DFT results

According to DFT-PBEsol, the NbVO4(001) surface (space group I41/a, no. 88) (d_slab = 12.6 Å) has a workfunction of 4.6 eV. According to mBEEF, the Pt4Rh3Ru2(100) surface (space group C2/m, no. 12) (d_slab = 10.9 Å) has a workfunction of 5.2 eV. At the DFT-PBEsol level, the (111) surface of Ti3Ga (space group Pm-3m) (6.9 Å film) shows a workfunction of 4.3 eV. At the DFT-HSE06 level, the (110) surface of Zr3Ag5 (space group P4/mmm) (9.4 Å film) shows a workfunction of 4.1 eV.